Simulation summary

formula	symmetry	functional	remark	magnetic moment [μB/atom]
SbSc2Se	Pmmn, No. 59	r2SCAN+rVV10	-	0.00
Cu2ErScTe4	P3m1, No. 156	r2SCAN+rVV10	4f moments left out	0.00
Mn3NdO12V4	Im-3, No. 204	r2SCAN	4f moments left out	1.00
Ga3Hf5	P6_3/mcm, No. 193	r2SCAN+rVV10	the magnetic order is undecided	0.10
HfVB4	P6/mmm	PBEsol	-	0.00
paraelectric Al2BaO4	-	r2SCAN0	-	0.00
S8ScZr4	R-3m, No. 166	r2SCAN	-	0.00
HfMo2	Fd-3m	r2SCAN	-	0.00
Laves phase CsBi2	Fd-3m	r2SCAN+rVV10	-	0.00
AlBS4Zn	I-4, No. 82	r2SCAN	-	0.00
Ag2AsSe3	Imm2, No. 44	r2SCAN+rVV10	-	0.00
CrO32Sc7V8	C2, No. 5	r2SCAN	the magnetic order is undecided	0.06
NiZn4Zr	R3m, No. 160	r2SCAN	-	0.00
BiGa2Sb	I-42d, No. 122	r2SCAN+rVV10	-	0.00
BaCuFS	P4/nmm, No. 129	r2SCAN+rVV10	-	0.00
Al3Hf2Zr2	P6/mmm, No. 191	r2SCAN	-	0.00
CY3	Immm, No. 71	optB86b-vdW	-	0.00
W5B18P	P3m1	r2SCAN	-	0.00
Cu12MgSc12Se36Sr11	Imm2, No. 44	r2SCAN	-	0.00
Hf2Si4Ta3	P4_12_12, No. 92	r2SCAN	-	0.00
Sc4TaN5	P63/mmc	r2SCAN	-	0.00
Gd3Y5O12	R-3	r2SCAN	the magnetic order is undecided	0.00
Ag32TiY31	Im-3m, No. 229	LDA	-	0.00
ordered PbZr0.2Ti0.8O3	Cmm2, No. 35	r2SCAN	-	0.00